Relaxed structures from a DFT study of these cases:
- C on O's site with added H near the interface of amorphous HfO2 on amorphous InGaZn4O7
- C on O's site near the interface of amorphous HfO2 on amorphous InGaZn4O7

They can include metastable forms and reference structures, such as a clean host or a free molecule. Learned potentials proposed many of the starting structures, and made any amorphous part.

A periodic cell (CGa11HHf40In11O156Zn44, charge +3), relaxed in HSE06:
264
Lattice="11 0 0 0 11 0 0 0 26.5684" pbc="T T T"
O 4.398 8.62 0.15
O 10.983 7.123 0.52
O 2.985 6.481 0.628
In 1.505 2.513 0.849
O 9.746 9.51 0.814
O 6.783 8.97 0.914
Zn 0.204 10.79 1.027
Zn 7.369 7.113 1.107
O 6.203 5.558 1.291
Zn 5.943 1.798 1.423
Zn 2.877 8.371 1.448
O 1.349 4.475 1.471
O 1.885 9.969 1.505
In 8.011 10.501 1.545
O 5.182 10.992 1.514
O 10.903 1.581 1.981
Zn 4.453 6.02 1.952
Zn 3.344 0.071 2.175
O 7.862 1.435 2.22
Zn 10.206 7.923 2.16
O 2.645 1.869 2.477
Zn 5.56 9.155 2.51
O 5.411 3.247 2.55
Ga 9.338 2.372 2.707
O 8.92 4.129 2.655
Zn 6.94 4.372 2.677
O 8.466 7.257 2.771
O 4.259 7.809 2.859
Zn 1.514 5.172 3.222
O 3.495 5.423 3.6
O 7.073 9.969 3.559
Zn 1.011 1.855 3.725
In 3.765 3.215 3.72
O 0.135 6.485 3.652
O 10.306 9.154 3.874
O 4.01 10.575 4.022
In 9.068 5.702 4.099
Zn 5.81 0.221 4.403
O 9.99 1.885 4.44
O 1.76 3.526 4.439
Zn 8.238 8.669 4.396
O 7.118 4.894 4.592
Ga 3.665 7.063 4.561
O 2.213 8.338 4.601
Zn 10.177 10.946 4.609
Ga 0.425 7.932 4.758
O 5.044 2.068 5.014
O 1.276 0.3 5.133
Ga 2.743 10.031 5.16
Zn 6.378 3.381 5.461
O 8.286 7.195 5.667
O 5.055 7.424 5.708
Zn 1.052 4.637 5.903
O 10.06 4.957 5.864
Zn 9.562 3.055 6.026
Zn 6.52 6.166 6.032
O 8.923 10.454 5.997
O 2.381 6.041 6.232
O 6.068 10.864 6.427
O 0.092 7.929 6.565
Ga 1.162 1.29 6.717
Zn 4.673 1.307 6.739
O 7.78 2.466 6.681
O 5.403 4.553 6.847
Zn 5.371 9.011 6.765
Ga 7.75 0.578 6.881
O 0.395 2.919 6.926
O 3.312 9.535 6.875
Zn 10.142 9.579 7.218
In 9.455 6.522 7.3
O 2.857 1.147 7.449
Zn 3.713 5.242 7.435
Zn 2.062 7.598 7.441
O 0.272 0.116 7.857
O 7.635 5.571 8.086
O 5.27 2.068 8.418
In 6.582 3.709 8.411
O 6.321 8.361 8.435
Ga 2.633 10.457 8.459
O 8.259 0.317 8.61
Zn 0.555 3.875 8.68
O 9.419 8.372 8.678
O 2.54 4.091 8.8
O 10.615 5.59 8.831
O 3.491 6.778 8.815
O 1.706 8.894 8.887
Zn 3.242 2.33 9.172
Zn 4.516 8.316 9.42
In 7.766 9.463 9.516
Ga 0.203 0.827 9.601
O 4.138 10.206 9.602
Zn 5.439 0.715 9.728
In 6.668 6.45 9.703
O 2.015 0.689 9.9
O 10.762 2.549 9.894
O 5.28 4.832 10.022
In 0.044 8.802 9.981
Zn 8.182 1.383 10.248
O 7.324 3.129 10.404
In 3.248 5.395 10.382
Ga 10.032 5.929 10.513
O 10.193 10.608 10.535
O 6.813 10.98 10.762
O 4.147 1.911 10.928
O 5.638 7.736 10.927
O 8.236 6.019 11.052
Zn 5.525 3.329 11.322
O 0.14 7.237 11.281
O 8.249 8.788 11.515
In 3.335 10.859 11.532
Zn 0.376 3.078 11.663
O 2.225 4.25 11.839
O 10.316 4.65 11.807
Zn 8.389 4.085 11.864
O 8.963 1.913 12.102
O 1.623 9.85 12.119
O 3.311 6.691 12.22
Zn 9.55 10.017 12.248
Zn 1.802 7.982 12.303
Zn 6.618 9.808 12.29
Zn 2.85 2.497 12.463
Ga 4.832 7.676 12.587
O 4.686 9.561 12.641
Zn 8.006 7.215 12.733
O 0.92 1.875 13.078
O 4.957 3.785 13.138
O 8.126 0.241 13.245
C 8.501 1.464 13.18
Zn 0.05 5.873 13.184
O 3.794 0.977 13.427
Zn 3.047 5.063 13.564
O 6.115 6.749 13.558
O 8.018 4.218 13.806
Zn 0.983 10.842 13.804
O 1.19 7.327 13.994
O 10.154 9.938 14.045
O 9.364 6.65 14.069
O 7.236 8.969 14.094
Zn 6.195 4.901 14.199
H 6.413 2.176 14.319
O 2.745 3.244 14.522
Zn 4.082 10.307 14.542
O 0.061 4.614 14.639
Zn 10.489 8.135 14.736
Hf 4.55 2.385 14.754
Ga 7.966 2.513 14.777
O 4.366 8.264 14.893
Hf 0.766 2.727 15.008
O 2.234 9.839 15.07
Hf 8.332 10.139 15.246
Hf 9.214 5.052 15.449
O 2.978 5.829 15.426
Hf 6.205 7.772 15.519
Hf 2.462 7.782 15.57
O 0.731 0.805 15.672
O 9.768 2.802 15.714
O 7.241 6.044 15.831
O 4.855 0.788 15.991
O 4.994 4.017 15.973
O 7.828 0.947 16.106
O 9.202 8.742 16.274
O 7.715 3.697 16.381
O 0.654 8.191 16.449
O 6.65 9.553 16.499
O 1.628 3.348 16.808
Hf 3.209 4.624 17.034
Hf 1.402 10.398 16.99
O 5.252 6.857 17.194
O 9.756 5.879 17.265
O 2.901 8.89 17.368
Hf 6.018 0.188 17.525
Hf 6.477 4.965 17.499
Hf 8.82 2.22 17.557
Hf 10.227 7.77 17.785
O 2.215 0.801 18.047
O 10.367 0.908 18.085
O 2.772 6.207 18.214
O 4.778 4.337 18.43
Hf 0.981 2.297 18.493
O 10.197 3.428 18.504
Hf 4.109 7.816 18.537
O 0.23 9.56 18.649
O 7.743 0.677 18.678
O 4.996 9.89 18.692
O 7.598 3.419 18.782
O 7.549 6.082 18.846
O 8.761 8.751 18.871
O 5.245 1.578 19.112
O 2.311 3.813 19.177
O 0.46 7.095 19.405
Hf 9.084 4.88 19.471
Hf 9.486 10.631 19.552
O 5.628 7.542 19.899
Hf 4.195 3.256 20.058
Hf 1.796 5.636 20.111
Hf 7.662 7.81 20.288
Hf 4.449 10.971 20.335
O 2.933 7.604 20.405
Hf 1.119 8.823 20.389
O 2.494 10.313 20.402
O 0.84 1.981 20.487
Hf 7.231 2.077 20.537
O 9.139 1.344 20.68
O 10.912 4.738 20.695
O 8.999 6.5 20.903
O 3.475 1.613 21.115
O 5.866 3.526 21.081
O 8.546 3.814 21.084
O 3.531 4.982 21.133
O 10.955 10.41 21.054
O 6.263 0.408 21.214
O 8.475 9.611 21.183
Hf 10.312 2.779 21.565
Hf 4.76 7.502 21.741
Hf 1.732 0.663 21.831
O 4.686 9.56 21.84
O 10.981 8.05 22.055
O 1.424 6.023 22.243
O 6.752 8.135 22.176
Hf 10.194 5.93 22.488
O 5.794 5.97 22.619
O 7.436 2.282 22.715
Hf 9.863 9.857 22.817
Hf 6.492 10.161 22.799
O 10.959 1.24 22.871
O 1.779 3.332 22.946
Hf 6.639 4.138 22.949
O 1.793 9.729 22.913
Hf 3.017 4.758 23.125
O 10.352 3.977 23.215
O 3.532 7.263 23.319
O 8.3 5.548 23.42
Hf 1.51 7.742 23.494
O 8.281 10.878 23.548
O 4.67 3.573 23.634
O 2.433 1.033 23.749
O 8.868 8.287 23.764
Hf 7.129 7.133 24.101
O 5.706 0.546 24.189
O 10.945 6.715 24.445
Hf 0.606 2.494 24.486
O 5.968 8.873 24.496
O 10.895 9.614 24.628
Hf 7.748 1.526 24.668
Hf 4.108 1.948 24.84
O 2.448 5.718 24.841
O 7.295 3.644 24.935
Zn 9.217 4.138 24.939
O 9.577 2.08 24.995
Hf 1.918 10.467 24.964
O 5.619 6.135 25.225
O 2.211 8.457 25.262
Hf 3.934 7.187 25.461
O 2.459 2.918 25.605
Hf 9.88 8.124 25.639
O 3.689 0.082 25.764
O 0.035 4.079 25.764
O 8.211 7.053 25.894
O 0.857 0.883 25.995
Hf 5.547 10.182 26.102
Zn 5.982 4.434 26.233
O 7.292 0.345 26.272
O 5.268 2.588 26.3
Hf 1.136 5.638 26.425

A periodic cell (CGa11HHf40In11O156Zn44, charge +2, net moment 1 μB), relaxed in HSE06:
264
Lattice="11 0 0 0 11 0 0 0 26.5684" pbc="T T T"
O 4.385 8.574 0.194
O 10.942 7.088 0.513
O 2.948 6.455 0.68
O 9.737 9.475 0.823
In 1.48 2.469 0.85
O 6.763 8.941 0.958
Zn 7.346 7.078 1.105
Zn 0.206 10.742 1.053
O 6.181 5.516 1.297
Zn 5.907 1.773 1.441
O 1.279 4.43 1.475
Zn 2.872 8.328 1.52
In 8.005 10.481 1.538
O 5.161 10.963 1.511
O 1.875 9.924 1.575
O 10.886 1.545 2.004
Zn 4.45 6.01 1.997
Zn 3.332 0.039 2.213
O 7.855 1.418 2.186
Zn 10.19 7.894 2.163
O 2.648 1.845 2.471
O 5.426 3.198 2.611
Zn 5.542 9.138 2.565
Ga 9.32 2.343 2.73
O 8.909 4.103 2.673
Zn 6.932 4.353 2.696
O 8.451 7.219 2.77
O 4.258 7.773 2.934
Zn 1.513 5.159 3.207
O 3.488 5.382 3.617
O 7.072 9.966 3.587
Zn 0.997 1.818 3.71
In 3.757 3.178 3.746
O 0.138 6.499 3.655
O 10.254 9.162 3.92
O 4.018 10.549 4.049
In 9.066 5.679 4.115
O 1.742 3.496 4.42
Zn 8.215 8.627 4.373
Zn 5.803 0.178 4.486
O 9.953 1.869 4.475
O 7.114 4.869 4.622
O 2.2 8.35 4.612
Ga 3.613 7.005 4.659
Zn 10.115 10.938 4.71
Ga 0.414 7.953 4.77
O 1.291 0.297 5.1
O 5.048 2.041 5.069
Ga 2.749 10.022 5.199
Zn 6.383 3.355 5.484
O 8.295 7.194 5.664
O 5.047 7.375 5.787
Zn 1.039 4.664 5.861
O 10.043 4.949 5.863
Zn 9.571 3.039 6.082
Zn 6.545 6.135 6.082
O 2.384 6.065 6.161
O 8.911 10.487 6.154
O 6.005 10.81 6.49
Ga 1.216 1.346 6.641
O 0.099 7.958 6.587
Zn 4.707 1.337 6.831
O 7.778 2.421 6.784
O 0.465 2.978 6.904
O 5.391 4.477 6.893
Zn 5.301 8.942 6.908
O 3.267 9.516 6.939
Ga 7.676 0.513 7.016
In 9.468 6.574 7.316
Zn 10.166 9.588 7.342
O 2.877 1.158 7.419
Zn 3.726 5.295 7.379
Zn 1.948 7.667 7.538
O 0.206 0.258 7.747
O 7.621 5.594 7.995
In 6.644 3.682 8.421
Ga 2.631 10.511 8.507
O 5.266 2.056 8.583
O 3.452 6.849 8.649
Zn 0.691 3.96 8.65
O 10.787 5.68 8.699
O 6.16 8.357 8.706
O 9.336 8.453 8.736
O 7.668 0.251 8.833
O 2.644 4.158 8.886
O 1.525 9.079 8.963
Zn 3.324 2.369 9.227
Ga 0.269 1.016 9.435
Zn 5.769 0.516 9.639
Zn 4.319 8.351 9.56
In 6.779 6.494 9.686
O 4.18 10.304 9.666
O 10.735 2.7 9.764
O 2.052 0.824 9.851
In 7.693 9.378 9.93
O 5.406 4.942 10.125
In 10.855 9.028 10.223
In 3.358 5.59 10.338
O 10.136 0.039 10.438
O 7.443 3.145 10.394
Ga 10.364 5.993 10.436
Zn 8.282 1.349 10.513
O 8.54 6.136 10.818
O 4.01 2.131 11.111
O 0.49 7.267 11.119
O 6.878 0.017 11.232
Zn 5.622 3.257 11.278
O 3.716 7.554 11.318
O 6.582 7.829 11.331
O 9.083 9.03 11.489
In 3.392 0.061 11.574
Zn 8.495 4.353 11.633
Zn 10.79 2.739 11.695
O 10.554 4.663 11.718
O 2.676 4.89 12.141
Zn 2.014 8.135 12.104
O 1.619 10.044 12.138
O 9.154 1.75 12.348
Zn 2.75 2.949 12.39
Zn 9.575 10.762 12.354
Zn 8.271 7.601 12.511
Ga 5.145 7.963 12.479
O 4.732 9.76 12.767
O 1.034 2.174 13.014
Zn 6.503 10.598 13.128
O 5.53 3.28 13.237
Zn 0.291 5.762 13.162
O 3.491 0.963 13.596
O 8.185 4.241 13.566
O 5.197 6.501 13.673
O 9.571 6.761 13.728
Zn 1.407 0.166 13.76
Zn 3.391 5.494 13.825
O 1.491 7.292 13.783
Ga 8.335 2.424 13.902
Zn 6.332 4.88 13.954
O 7.102 8.65 13.987
O 9.845 9.989 14.072
Zn 10.744 8.278 14.234
O 2.893 3.425 14.465
C 7.204 0.957 14.568
Hf 4.581 2.339 14.726
Zn 3.982 10.354 14.739
O 10.872 4.645 14.79
Hf 0.927 2.971 14.972
H 10.21 1.335 15.239
O 4.268 8.455 15.157
O 2.059 9.882 15.186
O 9.713 2.194 15.292
Hf 9.098 5.602 15.444
Hf 8.342 9.699 15.449
O 0.757 0.995 15.492
Hf 6.038 7.644 15.547
O 6.976 5.813 15.569
O 2.94 5.896 15.677
Hf 2.386 7.855 15.667
O 7.521 0.756 15.909
O 4.764 0.759 16.047
O 8.657 7.724 16.016
O 4.992 3.825 16.087
O 0.425 8.128 16.141
O 8.195 3.908 16.351
O 6.537 9.396 16.533
O 1.698 3.326 16.822
O 9.752 9.954 16.795
Hf 0.926 10.465 16.895
Hf 3.275 4.565 17.16
O 5.233 6.729 17.245
Hf 8.781 2.19 17.33
O 9.883 5.881 17.332
Hf 5.903 0.076 17.538
Hf 6.524 4.741 17.451
O 2.618 8.674 17.527
Hf 10.073 7.886 17.595
O 1.986 0.704 17.982
O 10.376 0.944 18.048
O 10.155 3.387 18.283
O 7.266 3.01 18.407
O 2.813 6.081 18.397
O 7.718 0.512 18.481
Hf 0.935 2.271 18.528
O 4.824 4.252 18.532
Hf 4.058 7.73 18.556
O 0.159 9.425 18.678
O 4.874 9.79 18.709
O 7.593 5.864 18.789
O 8.577 8.624 18.788
O 5.173 1.451 19.128
O 2.312 3.732 19.234
Hf 9.413 5.043 19.291
O 0.355 6.946 19.391
Hf 9.404 10.516 19.383
O 5.602 7.428 19.916
Hf 4.167 3.201 20.125
Hf 1.786 5.581 20.167
Hf 7.19 1.991 20.291
Hf 7.632 7.691 20.29
Hf 1.077 8.734 20.336
O 2.434 10.258 20.404
Hf 4.376 10.899 20.361
O 0.67 1.956 20.516
O 8.554 3.668 20.539
O 2.893 7.551 20.471
O 9.014 1.132 20.584
O 10.923 4.65 20.714
O 8.986 6.413 20.935
O 10.932 10.339 21.006
O 3.386 1.549 21.113
O 5.879 3.352 21.128
O 8.507 9.458 21.093
O 6.234 0.377 21.214
O 3.549 4.929 21.188
Hf 10.029 2.663 21.551
Hf 1.616 0.612 21.794
Hf 4.741 7.422 21.751
O 4.641 9.488 21.852
O 10.983 7.989 22.042
O 6.717 8.096 22.185
O 1.411 5.964 22.288
Hf 10.199 5.876 22.502
O 7.825 2.412 22.631
O 5.826 5.894 22.615
Hf 9.836 9.793 22.731
Hf 6.416 10.132 22.797
O 10.861 1.142 22.878
O 1.776 9.69 22.923
O 1.784 3.317 23.003
Hf 6.602 4.041 22.96
O 10.301 3.901 23.157
Hf 3.012 4.727 23.178
O 3.528 7.184 23.347
O 8.287 5.455 23.453
Hf 1.506 7.716 23.484
O 8.239 10.812 23.469
O 4.661 3.507 23.641
O 2.345 1.008 23.739
O 8.86 8.202 23.73
O 5.713 0.589 24.13
Hf 7.113 7.082 24.084
O 10.945 6.677 24.449
Hf 0.585 2.438 24.454
O 5.95 8.845 24.515
Hf 7.794 1.45 24.624
O 10.86 9.564 24.594
Hf 4.066 1.898 24.85
O 7.221 3.519 24.932
Zn 9.176 4.077 24.894
O 2.454 5.662 24.904
Hf 1.874 10.424 24.94
O 9.577 2.031 25.048
O 5.591 6.089 25.228
O 2.199 8.418 25.262
Hf 3.905 7.142 25.504
O 2.42 2.862 25.612
Hf 9.861 8.088 25.614
O 3.687 0.008 25.704
O 0.009 4.056 25.715
O 8.175 7.042 25.89
O 0.842 0.823 26.017
Hf 5.533 10.126 26.128
O 7.292 0.28 26.23
Zn 5.932 4.379 26.234
O 5.163 2.56 26.347
Hf 1.092 5.596 26.43

A periodic cell (CGa11HHf40In11O156Zn44, charge +1), relaxed in HSE06:
264
Lattice="11 0 0 0 11 0 0 0 26.5684" pbc="T T T"
O 4.394 8.575 0.182
O 10.948 7.082 0.517
O 2.954 6.458 0.678
In 1.476 2.472 0.844
O 9.74 9.47 0.828
O 6.774 8.934 0.941
Zn 0.204 10.741 1.049
Zn 7.352 7.069 1.099
O 6.182 5.51 1.3
Zn 5.91 1.761 1.431
O 1.291 4.434 1.472
Zn 2.876 8.33 1.505
In 8.007 10.475 1.54
O 5.164 10.951 1.504
O 1.878 9.924 1.564
O 10.886 1.545 2.006
Zn 4.451 6.011 1.994
Zn 3.336 0.039 2.204
O 7.856 1.41 2.199
Zn 10.191 7.889 2.162
O 2.645 1.844 2.465
Zn 5.544 9.131 2.538
O 5.425 3.188 2.601
Ga 9.32 2.337 2.736
O 8.908 4.098 2.678
Zn 6.93 4.344 2.697
O 8.452 7.215 2.768
O 4.256 7.775 2.929
Zn 1.514 5.16 3.205
O 3.491 5.382 3.616
O 7.067 9.957 3.577
Zn 1 1.815 3.709
In 3.757 3.176 3.74
O 0.138 6.498 3.656
O 10.253 9.162 3.922
O 4.006 10.557 4.046
In 9.061 5.679 4.117
O 1.742 3.497 4.417
Zn 8.215 8.632 4.38
Zn 5.796 0.168 4.477
O 9.956 1.866 4.48
O 7.108 4.867 4.62
O 2.198 8.351 4.611
Ga 3.611 7.005 4.66
Zn 10.116 10.935 4.724
Ga 0.412 7.951 4.772
O 1.286 0.296 5.102
O 5.043 2.04 5.064
Ga 2.746 10.022 5.203
Zn 6.379 3.352 5.487
O 8.293 7.192 5.66
O 5.046 7.379 5.782
Zn 1.039 4.665 5.862
O 10.041 4.951 5.862
Zn 9.571 3.04 6.086
Zn 6.539 6.134 6.083
O 8.895 10.47 6.149
O 2.383 6.067 6.159
O 5.998 10.805 6.475
Ga 1.208 1.348 6.645
O 0.092 7.957 6.587
Zn 4.699 1.328 6.824
O 7.777 2.418 6.773
O 0.468 2.987 6.904
O 5.382 4.487 6.88
Zn 5.295 8.941 6.916
O 3.267 9.515 6.94
Ga 7.665 0.51 7.013
In 9.462 6.578 7.322
O 2.868 1.15 7.419
Zn 3.718 5.299 7.397
Zn 10.161 9.591 7.356
Zn 1.937 7.667 7.548
O 0.158 0.289 7.733
O 7.615 5.601 7.987
In 6.626 3.693 8.417
Ga 2.636 10.508 8.518
O 5.262 2.059 8.558
Zn 0.684 3.959 8.66
O 10.77 5.673 8.706
O 3.424 6.848 8.666
O 6.15 8.352 8.702
O 9.323 8.449 8.738
O 7.646 0.258 8.828
O 2.638 4.157 8.883
O 1.488 9.1 8.934
Zn 3.314 2.368 9.233
Ga 0.254 1.016 9.433
Zn 4.318 8.34 9.576
Zn 5.734 0.554 9.682
In 6.79 6.492 9.694
O 4.167 10.295 9.677
O 2.036 0.82 9.849
O 10.743 2.703 9.786
In 7.673 9.392 9.926
O 5.396 4.949 10.076
In 10.849 9.032 10.24
O 10.105 0.031 10.408
O 7.444 3.164 10.378
In 3.344 5.573 10.361
Ga 10.358 5.985 10.45
Zn 8.285 1.377 10.484
O 8.536 6.109 10.838
O 4.051 2.098 11.07
O 0.5 7.263 11.098
O 6.879 0.042 11.232
Zn 5.627 3.29 11.264
O 3.712 7.532 11.329
O 6.575 7.836 11.32
O 9.067 9.025 11.483
In 3.361 0.067 11.604
Zn 10.863 2.737 11.726
Zn 8.525 4.319 11.669
O 10.583 4.66 11.731
Zn 2.012 8.121 12.114
O 1.588 10.03 12.119
O 2.704 4.838 12.168
O 9.174 1.782 12.319
Zn 9.467 10.781 12.316
Zn 2.889 2.883 12.507
Zn 8.248 7.615 12.524
Ga 5.145 7.98 12.484
O 4.694 9.757 12.75
O 1.092 2.099 13.03
Zn 6.427 10.701 13.137
O 5.429 3.44 13.175
Zn 0.338 5.753 13.171
O 3.67 1.03 13.563
O 8.218 4.201 13.6
O 5.252 6.546 13.691
O 9.558 6.743 13.717
Zn 1.116 0.036 13.754
Zn 3.52 5.382 13.84
O 1.445 7.321 13.79
Ga 8.334 2.345 13.917
O 7.103 8.75 13.95
Zn 6.376 4.889 13.972
O 9.933 10.068 14.031
Zn 10.674 8.277 14.258
C 6.977 1.113 14.578
O 2.954 3.421 14.561
Hf 4.825 2.243 14.744
O 10.917 4.608 14.773
Zn 3.936 10.394 14.75
Hf 1.018 2.953 14.973
O 4.291 8.494 15.198
O 2.04 9.899 15.153
H 10.261 1.35 15.3
O 9.683 2.164 15.324
Hf 9.119 5.537 15.399
Hf 8.271 9.912 15.368
O 0.744 0.997 15.52
Hf 6.109 7.687 15.539
O 7.022 5.837 15.57
O 2.987 5.924 15.648
Hf 2.394 7.871 15.634
O 8.573 7.843 15.941
O 7.41 0.832 15.997
O 5.089 3.837 16.065
O 0.419 8.175 16.141
O 4.652 0.75 16.152
O 8.205 3.918 16.374
O 6.555 9.45 16.523
O 9.718 10.029 16.712
O 1.698 3.332 16.862
Hf 0.909 10.448 16.895
Hf 3.317 4.539 17.072
O 5.287 6.744 17.233
Hf 8.757 2.176 17.329
O 9.85 5.944 17.273
Hf 6.544 4.756 17.45
Hf 9.928 7.963 17.469
O 2.6 8.655 17.52
Hf 5.893 0.095 17.551
O 1.949 0.679 18.004
O 10.339 0.952 18.101
O 10.166 3.414 18.269
O 7.259 3.023 18.42
O 2.845 6.033 18.365
O 7.708 0.533 18.543
Hf 0.923 2.27 18.538
O 4.821 4.236 18.504
Hf 4.063 7.709 18.525
O 0.093 9.398 18.646
O 4.873 9.77 18.722
O 7.635 5.887 18.806
O 8.532 8.666 18.8
O 5.159 1.45 19.147
O 2.306 3.693 19.293
Hf 9.47 5.075 19.276
O 0.361 6.878 19.426
Hf 9.384 10.533 19.419
O 5.599 7.392 19.907
Hf 4.172 3.181 20.104
Hf 1.816 5.56 20.153
Hf 7.199 2 20.292
Hf 7.625 7.667 20.282
Hf 1.054 8.696 20.284
O 2.89 7.533 20.443
O 2.425 10.222 20.411
Hf 4.372 10.874 20.37
O 0.658 1.934 20.528
O 8.579 3.677 20.528
O 9.007 1.123 20.642
O 10.934 4.628 20.74
O 9.006 6.42 20.942
O 10.925 10.31 20.995
O 3.381 1.528 21.117
O 5.88 3.352 21.129
O 8.467 9.464 21.14
O 6.229 0.381 21.223
O 3.583 4.941 21.191
Hf 10.031 2.668 21.555
Hf 4.736 7.393 21.735
Hf 1.616 0.59 21.788
O 4.663 9.461 21.845
O 10.993 7.986 22.039
O 6.716 8.055 22.176
O 1.427 5.958 22.29
Hf 10.221 5.861 22.486
O 7.832 2.417 22.639
O 5.816 5.879 22.634
Hf 9.85 9.795 22.739
Hf 6.47 10.101 22.759
O 10.868 1.119 22.888
O 1.776 9.693 22.944
O 1.796 3.315 23.005
Hf 6.605 4.035 22.959
O 10.314 3.889 23.175
Hf 3.027 4.721 23.17
O 3.533 7.19 23.348
O 8.297 5.449 23.443
Hf 1.513 7.714 23.475
O 8.26 10.816 23.488
O 4.67 3.492 23.642
O 2.347 1.003 23.742
O 8.857 8.207 23.739
O 5.73 0.562 24.13
Hf 7.12 7.066 24.082
Hf 0.594 2.429 24.448
O 10.957 6.672 24.451
O 5.977 8.836 24.506
Hf 7.794 1.449 24.625
O 10.859 9.561 24.607
Hf 4.072 1.881 24.837
O 7.227 3.523 24.938
Zn 9.184 4.071 24.894
O 2.474 5.647 24.906
Hf 1.876 10.416 24.945
O 9.579 2.029 25.053
O 5.597 6.086 25.238
O 2.196 8.407 25.265
Hf 3.91 7.139 25.497
O 2.431 2.847 25.611
Hf 9.866 8.077 25.611
O 0.022 4.045 25.725
O 3.695 10.997 25.699
O 8.188 7.016 25.89
O 0.843 0.82 26.021
Hf 5.548 10.124 26.099
O 7.296 0.288 26.242
Zn 5.933 4.37 26.234
O 5.169 2.547 26.339
Hf 1.101 5.596 26.421
